Calculated properties

r²SCAN+rVV10 predicts that the removal of one surface atom as ZrF4(g) on rearranged bare monoclinic ZrO$_2$(001) after replacement of 2.8 O/nm² with 2 F each (A = 1.07 nm² per surface cell) (remark: not checked against measurements; an upper bound) has a minimum removal energy over the sites sampled, any ligands coming from the surface of 6.55 eV.